First-principles data

In2EuSi2 (space group P4mm) was studied in PW91, where its largest on-site spin moment equals 7.017 Bohr magnetons.
Within PBE+U, Mn2Os2O7 (space group Fd-3m) is found to have a largest on-site spin moment of 4.610 Bohr magnetons.